DFT results

crystal & symmetry & theory & ΔE$_{f}$ [eV atom⁻¹] \\
\hline
ScSbY2O6 & R3 & MACE-MPA-0 (machine-learned potential) & -3.0 \\
Ti$_{2}$TaAl & P4/mmm & rSCAN & -0.2 \\